First-principles data

At the r²SCAN level, Hf4 In1 N3 (space group P6₃/mmc, No. 194) shows an epitaxial strain on ZnO(0001) at the optimal symmetry-conserving lattice match of 0.90 %, a minimal coincident interface area (MCIA) with ZnO(0001) at 2% tolerance of 9.00 Å², an in-plane strain for the best simple symmetry-conserving match to (0001)-oriented ZnO of 0.90 % and an in-plane strain for the best simple epitaxial match to (0001)-oriented ZnO of 0.90 %.